low-density non-crystalline InGaZnO4 (mass density 4.75 g/cm³), O atom (neighbours Zn at 1.96 Å (which has 3 O), Zn at 2.03 Å (4 O), In at 2.18 Å (6 O), In at 2.37 Å (4 O); 3.49 Å from the defect) at an O vacancy (charge +1; the missing O was bonded to 3 In; nearest metals In at 2.0 Å, In at 2.3 Å, In at 2.4 Å, Ga at 3.3 Å and Ga at 3.7 Å)
functional: HSE06 on r2SCAN geometries
remark: a learned potential made the glass; this form is never the stable one in HSE06
net s spin on the atom (in its PAW sphere): 0.008 electrons
net p spin on the atom (in its PAW sphere): 0.068 electrons

amorphous In-Ga-Zn oxide (In:Ga:Zn = 3:1:2), Zn atom (neighbours O at 1.85, 1.88 and 1.93 Å; nearest metal Ga at 2.78 Å; 2.17 Å from the defect) at an O vacancy (charge +1; the missing O was bonded to 1 In and 2 Zn; nearest metals In at 2.0 Å, Zn at 2.1 Å, Zn at 2.2 Å, In at 3.3 Å and Ga at 3.5 Å)
functional: HSE06 on r2SCAN geometries
remark: a learned potential made the glass; this form is never the stable one in HSE06
net s spin on the atom (in its PAW sphere): 0.004 electrons
net p spin on the atom (in its PAW sphere): 0.012 electrons
net d spin on the atom (in its PAW sphere): 0.008 electrons